First-principles data

CuGe2BP4 (I-4) | r2SCAN+rVV10 | bulk modulus: 111 GPa
Sr₃₂O₃₁ (P2/m) | r2SCAN | bulk modulus: 89 GPa
OsRh₂Pt (I4/mmm) | r2SCAN | bulk modulus: 321 GPa
Cr2MoO6 (Pbcn) | r2SCAN+U | bulk modulus: 220 GPa
ZnIn2SiP4 (I-42m) | r2SCAN+rVV10 | bulk modulus: 81 GPa
LiSrBiMoO6 (P21/m) | r2SCAN | bulk modulus: 34 GPa
CsGaS₂-mC16 | r2SCAN+rVV10 | bulk modulus: 19 GPa
pentacopper silicide (C2/m) | r2SCAN | bulk modulus: 163 GPa
NaLa₄Pd₁₅ (R3̄m) | r2SCAN | bulk modulus: 115 GPa
Al₃MoO₆ (R32) | r2SCAN+U | bulk modulus: 238 GPa
Ta₂In₂C (P6₃/mmc) | r2SCAN | bulk modulus: 144 GPa
Hf₂GeN (P6₃/mmc) | r2SCAN | bulk modulus: 181 GPa